Calculated properties

With r²SCAN+rVV10, we obtain for polar orthorhombic (Pca21) Hf0.5Zr0.5O2 with Ni on 6.25% of the cation sites and compensating vacancies on 3.12% of the O sites (stress-free, one quasi-random Hf15Zr15Ni2O62 cell, uniform polarization reversal with oxygen crossing the cation planes, through Pbcm) (remark: this method missed its lab check; real films switch at far lower fields) an ideal coercive field from the steepest point of the switching energy profile, forward of 25.3 MV/cm and an intrinsic coercive field from the maximum slope of the switching path, backward of 14.6 MV/cm.

With transition-state theory on r²SCAN+rVV10, we obtain for the reaction Ru(chd)(CO)3 → RuC9H8O3(NH2)* (in which the surface's Si-N bond parts, with what it took from the surface in brackets; Ru(chd)(CO)3 = tricarbonyl(1,3-cyclohexadiene)ruthenium) at a full inhibitor layer of acetylacetone (enol) (bound by Hacac + NH2* → C5H7O2* + NH3; 3.4 per nm²), less one molecule per cell, on amorphous Si3N4 with 4.3 NH2 and 4.3 NH per nm² (1.16 nm² cell, gas at 10 Pa) (remark: not checked against measurements; a lower path may exist; its edge-sharing tetrahedra may be unusually reactive; one patch of a glass that a learned potential made; the slab has a lower form; with estimated vibrations) a log10 of the prefactor of the reaction from the adsorbed state in s⁻¹ at 250 °C of 11.2 and a decadic logarithm of the rate coefficient in s⁻¹ for reaction out of the adsorbed state at 250 °C of -5.8.

Calculations on an O atom (neighbours Zn at 1.86 Å (which has 4 O), Zn at 1.94 Å (4 O), In at 2.06 Å (4 O)) in amorphous indium gallium zinc oxide with an atomic ratio of In:Ga:Zn = 4:2:3 (quenched, defect-free, sample ID 3, 1 eV broadening applied, energy calibrant: measured ZnO peak) with LAK with a full core hole on r²SCAN geometries (remark: not checked against measurements; a learned potential made the glass) yield a peak absorption cross section at the oxygen K edge (1st peak out of 3) of 0.83 Mb, a cross section at the 2nd of 3 maxima in the O K-edge NEXAFS of 1.09 Mb and a photoabsorption cross-section σ at the 3rd of 3 O K-edge peaks of 0.44 Mb.

Calculations on the reaction Al(N(CH3)2)2Br* → Al(N(CH3)2)2* + Br* on Al-terminated Al3Ta(110) with harmonic transition-state theory on RPBE//rev-vdW-DF2 yield a log₁₀ of the forward rate constant kf (s⁻¹) at 200 °C of 8.9, a log₁₀ of the forward rate constant kf (s⁻¹) at 300 °C of 9.6, a log₁₀ of the forward rate constant kf (s⁻¹) at 400 °C of 10.1, a log10 kb (s⁻¹ per site, unit coverages) at 300 °C of 11.1 and a log₁₀ of the surface reaction probability per collision from the gas phase at 300 °C of 0.0.

Calculations on the gas-phase reaction Ni(C2Me2)(CO)3 → Ni(C2Me2)(CO)2 + CO (C2Me2: 2-butyne) with CCSD(T)//PBE0-D3(BJ) yield a bond dissociation enthalpy at 298 K of 54.1 kJ mol⁻¹.

With DFT-r2SCAN, we obtain for the Ti adatom on Si-terminated C54 TiSi2(111) (top atoms shifted to the lowest form found in the cut's own cell, with a the shortest axis and c the longest) (remark: not checked against measurements; a lower path may exist; the path runs obliquely to this direction) an effective attempt frequency ν* (Vineyard) for migration along [1̄10] of 16 THz and a magnitude of the imaginary frequency at the saddle point, along [1̄10] of 3.5 THz.

Calculations on O on C's site in 4H-SiC (P63mc) (on the quasi-cubic site of C, net spin 1 μB at charge +1 and 0 μB at charge 0, in a metastable form at charge +1) with DFT-r2SCAN (remark: such energies were too low in their lab check) yield a vertical emission energy for recombination of a conduction band electron with the defect in charge state +1 of 0.28 eV, an E_opt (vertical), electron photoionization to the conduction band from charge 0 of 2.04 eV, a vertical PL energy, valence band hole captured by the defect at q = 0 of 0.57 eV and a vertical photoionization energy for hole emission from charge state +1 of 2.33 eV.

With DFT-HSE06, we obtain for an H interstitial near where pseudomorphic Al₀.₅Ga₀.₅N meets the (0001) face of GaN (2.4 Å into the Al0.5Ga0.5N from interface 1, the Ga face, (0001), of GaN against Al0.5Ga0.5N, bonded to 1 N at charge +1, bonded to 2 Al + 1 Ga at charge -1) (remark: one site in one model; its depth differs with its charge) a total spin magnetic moment (q = +1) of 0.00 Bohr magnetons, a d_min of the H atom (bond to N, q = +1) of 1.007 angstrom and an IAO partial charge on H (charge state +1) of 0.24 e.

With scalar-relativistic r²SCAN, we obtain for an isolated system of one neutral technetium atom and one neutral rhodium atom (lowest-energy state found, classical scattering from the repulsive branch, as a function of c.m. collision energy) (remark: not checked against measurements) a transport cross section at 100 eV of 4.45 Å², a transport cross section at 300 eV of 3.01 Å², a transport cross section at 1000 eV of 1.79 Å² and a transport cross section at 3000 eV of 0.968 Å².

With transition-state theory on ωB97M-V//r²SCAN+rVV10, we obtain for the reaction [C2H3O2]* + Ru(tmm)(CO)3 → [C2H3O2]Ru(tmm)(CO)2* + CO (Ru(tmm)(CO)3 = tricarbonyl(trimethylenemethane)ruthenium) at a full inhibitor layer of acetic acid (bound by AcOH + OH* → C2H3O2* + H2O; 4.5 per nm²), less one molecule per cell, on hydroxylated monoclinic ZrO2(-111), with 4.5 bridging OH per nm² (1.33 nm² cell, gas at 10 Pa) (remark: not checked against measurements; an unconfirmed saddle; with estimated vibrations) a base-10 logarithm of the per-site net rate in s⁻¹ at 150 °C, assuming no competing reactions of -11.1, a base-10 logarithm of the per-site net rate in s⁻¹ at 250 °C, assuming no competing reactions of -9.0 and a base-10 logarithm of the per-site net rate in s⁻¹ at 350 °C, assuming no competing reactions of -7.6.

Calculations on an isolated pair of neutral Li and Pd atoms (lowest electronic state found, relative to the separate atoms) with scalar-relativistic MP2 (remark: not checked against measurements) yield a potential energy of interaction with the atoms 1.4 Å apart of 2.741 eV, a potential energy of interaction with the atoms 1.5 Å apart of 1.329 eV, a potential energy of interaction with the atoms 1.6 Å apart of 0.357 eV and a potential energy of interaction with the atoms 1.8 Å apart of -0.774 eV.

With LAK on r²SCAN geometries, we obtain for a Zn atom (bonded to 4 O at 1.99 to 2.02 Å) in a-InGaZnO₄ (defect-free, melt-quenched sample 7) (remark: such values missed their lab check; a learned potential made the glass) a ⁶⁷Zn quadrupole coupling constant (C_Q) of 15.3 MHz.

With rev-vdW-DF2, we obtain for the bond-breaking step HCOOH* → CHOH* + O* on chlorine-precovered molybdenum (110), 5.3 Cl nm⁻² (slab area 1.12 × 10⁻¹⁴ cm² per cell) (remark: not checked against measurements; the layer rearranges into a higher form than its reference, and a lower one may exist) a ΔE of reaction with adsorbates at infinite separation of -0.98 eV.

With scalar-relativistic LDA, we obtain for an isolated system of one neutral fluorine atom and one neutral xenon atom (ΔE = E_pair − ΣE_atom, lowest electronic state identified) (remark: not checked against measurements) a potential energy of interaction with the atoms 0.5 Å apart of 943.5 eV, a potential energy of interaction with the atoms 0.6 Å apart of 540.4 eV, a potential energy of interaction with the atoms 0.7 Å apart of 330.8 eV, a potential energy of interaction with the atoms 0.8 Å apart of 207.5 eV, a potential energy of interaction with the atoms 0.9 Å apart of 127.8 eV and a potential energy of interaction with the atoms 1 Å apart of 77.27 eV.

Calculations on the reaction NH3(g) → N(surface) + 3/2 H2(g) on N-covered Al(111) at a coverage of 10.9 N atoms/nm², starting from the clean surface (periodic surface cell, 0.83 nm² in area) with r²SCAN+rVV10 (remark: this method missed its lab check; a rebuilt layer, which a real surface needn't reach) yield an average ΔE of reaction over the coverage range from zero to the present coverage of -1.05 eV.

Calculations on h-BN-like Al₀.₈₃Sc₀.₁₇N with 16.7% Gd substitution on the cation sublattice, layers constrained to be planar (fully relaxed, single Al₃₂Sc₈Gd₈N₄₈ SQS) with DFT-PBEsol (remark: not checked against measurements) yield an a lattice parameter of 3.486 angstrom and a unit-cell edge c of 4.439 angstrom.

Calculations on a Ga atom (bonded to 4 O; 3.34 Å from the defect) at interstitial H (charge +1; as a hydroxyl; nearest metals Zn at 2.4 Å, Ga at 2.4 Å, In at 2.7 Å, Zn at 3.1 Å and In at 3.1 Å) in amorphous indium gallium zinc oxide with an atomic ratio of In:Ga:Zn = 1:3:2 with LAK on r²SCAN geometries (remark: such values missed their lab check; a learned potential made the glass) yield a ⁷¹Ga NMR quadrupolar coupling parameter C_Q of -20.7 MHz.

Calculations on a t-HfO₂ (112) slab in vacuum (P42/nmc, 5 cation layers) (3.6 x 3.6 x 5.2 Å reference cell for hkl, uncovered surfaces, symmetry kept fixed) with r²SCAN+rVV10 (remark: this method missed its lab check; keeps its phase only while its symmetry is held) yield a cation interlayer relaxation Δd_1,2 vs. bulk (counted from the surface inward, top and bottom averaged) of -19.6 % and a cation interlayer relaxation Δd_2,3 vs. bulk (counted from the surface inward, top and bottom averaged) of 7.2 %.

With r²SCAN-D4//ωB97X-D3(BJ), we obtain for the dissociative attachment process e + BrF₅ → F⁻ + BrF₄ in the gas phase (remark: not checked against measurements) a thermochemical reaction threshold ΔE(0 K) of -0.92 eV.

Calculations on the reaction MoCl5 → MoCl4* + Cl* at a full inhibitor layer of butanethiol (bound by BuSH + OH* → C4H9S* + H2O; 4.1 per nm²) on amorphous WO₃ with an OH density of 4.1 nm⁻², as a model of native W oxide (1.46 nm² of surface per supercell) with r²SCAN+rVV10 (remark: not checked against measurements; from a constrained structure, not a true saddle; one patch of a glass that a learned potential made) yield a transition-state energy relative to the separated reactants of -0.71 eV and an increase in TS energy caused by the inhibitor, relative to the uninhibited surface, each at its best site of 0.03 eV.

Calculations on V_O defect in the interface region of Al₂O₃ on GaN(0001) (a-Al₂O₃/GaN(0001) (Ga face) interface 1, site in the a-Al₂O₃ 1.1 Å from the interface, 2 Al + 1 Ga neighbours) with DFT-HSE06 (remark: one site in one model; a metastable level; includes a wider rearrangement of the stack; not converged with the cell's size; this method missed its lab check; includes rebonding) yield a vertical CTL from q = +1 to q = 0 with respect to the GaN VBM of 3.57 eV, an ionic relaxation energy in charge state 0 after a vertical transition from charge state +1 of 1.22 eV, a vertical CTL from q = 0 to q = +1 with respect to the GaN VBM of 0.18 eV, an ionic relaxation energy in charge state +1 after a vertical transition from charge state 0 of 2.17 eV and a total mass-weighted displacement, +1/0 of 13.7 amu^½ Å.

Calculations on gaseous PtCl4 with PBE0-D3(BJ) yield a Pt-Cl bond length (central atom to ligand) of 2.220 angstrom, a partial charge on the central Pt from IAO population analysis of 0.98 e and a QTAIM atomic charge q(Pt) at the central atom of 0.99 e.

With RPBE, we obtain for a regular C-C bond site near the 4H-SiC/SiO₂ interface (polar (0001)/(000-1) faces, model 4) (1.1 Å into the 4H-SiC from interface 1, the Si face, (0001), of 4H-SiC against SiO2, total charge 0, reaction: C-C + HCl → C-Cl + H-C) (remark: one path at one site in one model; the end is hardly a minimum; not checked against measurements) a relative energy of the final state (zero: separated neutral site and HCl gas molecule) of 6.30 eV.

With DFT-r2SCAN, we obtain for a freestanding 0.59 nm (101) film of MoSi₂ (I4/mmm) (6 atomic layers, Si termination top and bottom, bulk-truncated d12(Si–Mo) = 0.99 Å, ordered O adatoms (7.4 nm⁻²) on the top face only) (remark: this method missed its lab check on elements' work functions) an electron work function W, mean of the top and bottom sides of 5.79 eV.